r2SCAN run on amorphous Al2O3 bearing F, in a rearranged configuration, recoil ejection of AlF from the surface, whole-group outward normal kick of AlF (shared ligands counted), surface bonds 3 Al-O + 1 F-Al, Al depth 2.74 Å below the highest atom, 1.11 nm² cell at 0 K (remark: a learned potential made the glass) finished: mean Bader charge on the bonded O neighbors before the kick = -1.64 e
r2SCAN run on hydroxylated monoclinic HfO2(001), with 7.6 bridging OH per nm², then modified (OH replaced by Br: 3.8 per nm²), recoil ejection of HfBr from the surface, whole-group outward normal kick of HfBr (shared ligands counted), surface bonds 5 Hf-O + 1 Br-Hf, Hf depth 2.60 Å below the highest atom, 1.06 nm² cell at 0 K finished: mean Bader charge on the bonded O neighbors before the kick = -1.31 e